Computed values

Task: estimate the rev-vdW-DF2 result for the band of the antisymmetric C-H stretch of CH2 bonded to C and three Mo (one mode per cell) at the reacting site before the step Et* → CH2=CH2* + H* (earlier: Et is adsorbed alone) on Mo(110) (clean) (1.1 nm² surface cell) (remark: such values missed their lab check in r2SCAN+rVV10).
Answer: ν̃_harm 2592 1/cm

Task: estimate the PBEsol result for the band of the N-H stretch of hydrogen-bonded NH2 bonded to Hf and Si (one mode per cell) at the reacting site after the step N-H* + HfCl4 → N-HfCl3* + HCl on (10-10)-oriented β-Si3N4 with 4.5 NH2 and 4.5 NH surface species per nm² (1.3 nm² surface cell) (remark: such values missed their lab check in r2SCAN+rVV10; the product may have lower forms).
Answer: ν̃_harm 2813 1/cm

Task: estimate the r2SCAN result for Si at the Al position neighboring a N interstitial in aluminum nitride (charge 0, Cs symmetry, local vibrational mode: the 2nd highest of 2) (remark: may lie within the host's longitudinal optical band).
Answer: ν_harm 910 1/cm

Q: What does r2SCAN give for Cu at the Zn position neighboring an interstitial Li atom in zinc oxide (charge 0, Cs symmetry, local vibrational mode: the 4th highest of 7) (remark: its lab check passed, but had no case like this; may lie within the host's longitudinal optical band)?
A: The ν_harm is 600 1/cm and the harmonic mode frequency ω (defect Li as ⁶Li instead of ⁷Li) is 612 1/cm.

Q: What does rev-vdW-DF2 give for the band of the rock of CH3 bonded to Si (mixed with the antisymmetric Si-C stretch of CH3 bonded to Si; bend of SH bonded to Ge; the 2nd highest in wavenumber of 3 such; 2 modes per cell) at the reacting site after the step S-H* + SiMe3(NMe2) → S-SiMe3* + HNMe2 on Ge(100)-(2×1) surface made up of H–Ge–Ge–SH dimers with all SH groups on one side of the row (1.3 nm² surface cell) (remark: the product may have lower forms)?
A: The intensity-weighted average harmonic wavenumber is 738 1/cm.

Task: estimate the rev-vdW-DF2 result for the band of the rock of CH3 bonded to Si (the highest in wavenumber of 3 such; 3 modes per cell) at the reacting site before the step O-SiMe3* + HfCl4 → O-HfCl3* + SiMe3Cl (earlier: SiMe3(NMe2) binds at O-H and loses NMe2 as HNMe2) on hydroxylated (101) face of α-cristobalite SiO2 with 4.9 OH nm⁻² present as single silanols (1.6 nm² surface cell) (remark: such values missed their lab check in r2SCAN+rVV10).
Answer: intensity-weighted average harmonic wavenumber 839 1/cm

Q: What does r2SCAN+rVV10 give for the band of the W-F stretch of F bonded to W (mixed with the W-O stretch of OH bonded to Ga and W; skeletal bend at W bonded to five F and two O; the 3rd highest in wavenumber of 3 such; one mode per cell) at the reacting site before the step O-WF5* + H2O → O-WF4(OH)* + HF (earlier: WF6 binds at O-H and loses F as HF) on amorphous InGaZnO4 with 6.9 OH/nm² (1.2 nm² surface cell) (remark: such values missed their lab check in r2SCAN+rVV10; one small patch, and a learned potential made the glass)?
A: The ν̃_harm is 488 1/cm.

Q: What does HSE06 at r2SCAN's lattice give for C on As's site next to C on As's site in CuAu-I ordered InGaAs2 (space group P-4m2) (In and Ga in alternate (001) planes (the real alloy is mostly random), charge +2, C1 symmetry, local vibrational mode: the highest of 4 found about its light atoms, mainly a stretch of C-C)?
A: The harmonic mode frequency ω (64-site supercell, Brillouin zone sampled at one point) is 1947 1/cm.

Task: estimate the r2SCAN+rVV10 result for the band of the O-H stretch of hydrogen-bonded OH bonded to two Hf (one mode per cell) at the reacting site before the step O-H* + RuCp2 → O-Ru(C5H5)* + CpH on (-111) facet of monoclinic HfO2 hydroxylated to 2.3 terminal and 2.3 bridging OH sites per nm² (1.3 nm² surface cell) (remark: such values missed their lab check in r2SCAN+rVV10).
Answer: ν̃_harm 3128 1/cm and harmonic wavenumber with deuterium substituted for hydrogen 2282 1/cm

Task: estimate the rev-vdW-DF2 result for the band of the C-H stretch of CH bonded to two C and two Ru (2 modes per cell) at the reacting site after the step RuCp2 → C10H9Ru* + H* (RuCp2 dissociates at a C-H bond of a ring) on Ru(0001) (clean) (1.0 nm² surface cell) (remark: such values missed their lab check in r2SCAN+rVV10; the product may have lower forms).
Answer: intensity-weighted average harmonic wavenumber 3048 1/cm

Q: What does rev-vdW-DF2 give for the band of the skeletal bend at CH bonded to two C and Ru (mixed with the antisymmetric Ru-C stretch of CH bonded to two C and Ru; the 3rd highest in wavenumber of 3 such; 2 modes per cell) at the reacting site after the step Ru(EtCp)2 → C14H17Ru* + H* (Ru(EtCp)2 dissociates at a C-H bond of an ethyl's CH3) on O/Ir(111) at θ = 1/4 ML, fcc hollow sites, (2×2) (1.0 nm² surface cell) (remark: such values missed their lab check in r2SCAN+rVV10; the product may have lower forms)?
A: The intensity-weighted average harmonic wavenumber is 575 1/cm.

Task: estimate the PBEsol result for the band of the antisymmetric Ru-C stretch of CH bonded to two C and Ru (2 modes per cell) at the reacting site after the step RuCp2 → Ru(C5H5)* + C5H5* on Cu(111) (clean) (0.9 nm² surface cell) (remark: such values missed their lab check in r2SCAN+rVV10; the product may have lower forms).
Answer: intensity-weighted average harmonic wavenumber 397 1/cm

Q: What does rev-vdW-DF2 give for the band of the antisymmetric Si-C stretch of CH3 bonded to Si (mixed with the rock of CH3 bonded to Si; one mode per cell) at the reacting site after the step Si-H* + SiMe3Cl → Si-SiMe3* + HCl on 2×1-reconstructed (100) face of silicon with one hydrogen atom chemisorbed on every dimer atom (1.2 nm² surface cell) (remark: the product may have lower forms)?
A: The ν̃_harm is 673 1/cm.

Task: estimate the RPBE at r2SCAN's lattice result for La on Zr's site next to interstitial H in ZrSiO4 (space group I41/amd) (charge 0, C1 symmetry, local vibrational mode: the 2nd highest of 4, a bend or wag of H across its bond to O).
Answer: harmonic mode frequency ω (96-site supercell, Brillouin zone sampled at one point) 1247 1/cm

Task: estimate the PBEsol result for the band of the Rh-C stretch of CH3 bonded to Al and Rh (one mode per cell) at the reacting site after the step AlMe3 → AlMe2* + Me* on Rh(111) (clean) (1.0 nm² surface cell) (remark: such values missed their lab check in r2SCAN+rVV10; the product may have lower forms).
Answer: ν̃_harm 436 1/cm

Task: estimate the PBEsol result for the band of the bend of CH bonded to two C and Ru (mixed with the C-C stretch of CH bonded to two C and Ru; the highest in wavenumber of 6 such; 2 modes per cell) at the reacting site after the step RuCp2 → Ru(C5H5)* + C5H5* on W(110) (clean) (1.1 nm² surface cell) (remark: such values missed their lab check in r2SCAN+rVV10; the product may have lower forms).
Answer: intensity-weighted average harmonic wavenumber 1405 1/cm